Computed values

* Ru2GeO [P-6m2]: DFT (PBEsol) electronic density of states near the Fermi level (within about 0.2 eV) 1.039 states/eV per atom
* Hf2TiO6 [Immm]: DFT (PBE) formation enthalpy -3.22 eV/atom
* monoclinic Er2Cr2Mn2Ge5 [C2/c]: DFT (PBE) lattice parameter a 9.401 Å, b 16.85 Å, lattice constant c 5.416 Å, cell angle beta (conventional cell) 121.4 degrees
* NbPt3S6Se2 [P2/m]: PBE+D3(BJ) lattice parameter a 5.163 Å, b 3.567 Å, lattice constant c 12.20 Å, mass density 7.605 g/cc, mean nearest-neighbour distance 2.432 Å, cell angle beta (conventional cell) 90.29 degrees
* monoclinic WReSe4 [P2_1/m], pressurized to 2 GPa: PBE+D3(BJ) lattice parameter a 5.863 Å, b 3.259 Å, lattice constant c 12.31 Å, mass density 9.745 g/cc, mean nearest-neighbour distance 2.515 Å, min. W–1NN distance 2.514 Å
* orthorhombic Cr4Tl13Si4 [Imm2]: DFT (PBE) max. atomic spin moment ms 3.060 μB
* rhombohedral Bi3SbTe6 [R3m], -2% equibiaxial strain in (0001): GFN1-xTB (tight binding) volume 29.7 A^3/atom
* HfAgGe [I4/mmm]: PET-OMat-S (machine-learned potential) VRH shear modulus G 54.52 GPa, modulus of elasticity (Hill average) 141.1 GPa, C11 180.3 GPa, C12 118.2 GPa, C13 62.64 GPa, C33 186.6 GPa